Simulation summary

| formula | space group | system | method | remark | result | experimental value |
|---|---|---|---|---|---|---|
| InN | - | (11-20)-oriented slab, t ≈ 7 Å, outermost In atoms replaced with Sc | PBE | - | EA 2.06 eV | - |
| hexagonal AgZn<sub>2</sub> | No. 194 | - | LDA | doubtful: the k-mesh, or the interpolation on it, may be too coarse | D(E) averaged from about 0.4 eV below to about 0.4 eV above E<sub>F</sub> 0.210 states/eV per atom | - |
| (11-20) hexagonal HfZrN<sub>2</sub> surface | No. 187 | slab thickness = 6.3 Å | optB88-vdW | - | vacuum work function 4.00 eV | - |
| 1T-SnSSe | - | nanosheet, 1-layer slab | LDA | doubtful | ionization potential 6.75 eV | - |
| monoclinic NbMoSe<sub>4</sub> | No. 8 | nanosheet, 1-layer slab | r2SCAN+D3(BJ) | - | cleaving energy 0.48 J/m² | - |
| (11-20) trigonal Si<sub>3</sub>CGe<sub>2</sub> surface | No. 156 | slab thickness = 9.1 Å | PBEsol | doubtful: the reference from which the result counts may be unsound | surface energy γ 0.61 J/m² | - |
| (10-10) wurtzite AlN surface | No. 186 | slab thickness = 8.1 Å | LDA | - | EA 3.23 eV | AlN (wurtzite, P63mc): electron affinity 1.9 eV (298 K) |
| orthorhombic GeC | No. 44 | nanosheet, 1-layer slab | rev-vdW-DF2 | doubtful | cleaving energy 0.23 J/m² | - |
| (11-20) hexagonal PdSe surface | No. 194 | slab thickness = 5.7 Å | PBE | - | vacuum work function 4.91 eV | - |
| (100) orthorhombic Mn<sub>2</sub>CuSn surface | No. 40 | slab thickness = 6.4 Å | LDA | - | vacuum work function 4.56 eV | - |
| monoclinic Sn<sub>2</sub>Si<sub>4</sub>C<sub>5</sub>Ge | No. 6 | Al<sub>Sn</sub> defect (4-fold site), 1 out of 4 | PET-MAD-S 1.6 (machine-learned potential) | - | ΔE<sub>sub</sub> -1.39 eV | - |
| tetragonal W<sub>2</sub>NiAl<sub>5</sub> | No. 123 | Al<sub>W</sub>[0] defect (next to 8 Al and 4 Ni), supercell size: 32 atoms | PBE | - | D(E) averaged from about 0.4 eV below to about 0.4 eV above E<sub>F</sub> 0.391 states/eV per atom; maximum atom-resolved spin moment 0.001 Bohr magnetons | - |